At the DFT (PBE) level, InGaScAlO6 (Cm) shows a formation energy of -2.37 eV per atom.
According to DFT (PBE), NbMoN2 (P-6m2) (remark: doubtful: it includes the strain energy of another functional's geometry) has a formation energy of -0.61 eV per atom.